Simulation summary

| crystal | space group | case | theory | calculated smallest direct gap [eV] |
|---|---|---|---|---|
| Rb3Na2Br5 | I4/mmm, no. 139 | biaxially strained by +3% in the (001) plane | hybrid DFT (HSE06) | 4.870 |